Simulation summary

indium(III) phosphide, As on the In site (As_In), charge +1, spin 1/2, about Td symmetry, nucleus: P with 4 In at 2.56 to 2.57 Å, 4.23 Å from the atom with the most spin, mean of 12 alike; HSE06 (remark: the isotropic part lacks core polarization); isotropic ³¹P hyperfine coupling constant: 20.5 MHz; ³¹P anisotropic hyperfine coupling constant b (A∥ = a + 2b): 3.40 MHz